Computed values

| compound | space group | method | remark | magnetic moment [μB/atom] |
|---|---|---|---|---|
| NbVC2 | P63/mmc | DFT-r2SCAN | - | 0.00 |
| Co₃Zn₂ | P4₁2₁2 | DFT-r2SCAN | - | 1.00 |
| ordered Mg₀.₈Cd₀.₂S | I4/m | HSE06+D3 | - | 0.00 |
| Pd₇BiAs₂ | I4/mmm | DFT-r2SCAN | - | 0.00 |
| LiZn₂AlS₄ | Pmn2₁ | DFT-r2SCAN | - | 0.00 |
| BaNb2O4 | Cmm2 | r2SCANh | - | 0.00 |
| TaNF₂ | P6₃/mmc | r2SCAN+rVV10 | - | 0.00 |
| Pd₃PtAl₃Ge | R3 | DFT-r2SCAN | - | 0.00 |
| Ir4Al5 | I4/mmm | DFT-r2SCAN | the magnetic order is undecided | 0.12 |
| NaCaCuSi | Pmn2₁ | DFT-r2SCAN | - | 0.00 |
| Rh2SnTe | Pmn21 | r2SCAN+rVV10 | - | 0.00 |
| CaSc₂HfTe₆ | P3̄1m | r2SCAN+rVV10 | - | 0.00 |
| ordered SrZr₀.₂₅Ti₀.₇₅O₃ | Pmmm | r2SCANh | - | 0.00 |
| RbScTeS | R3̄m | r2SCAN+rVV10 | - | 0.00 |
| MgTiN₂ | I4₁/amd | vdW-DF-cx | - | 0.00 |
| AgAlS₂ | R3̄m | r2SCAN+rVV10 | - | 0.00 |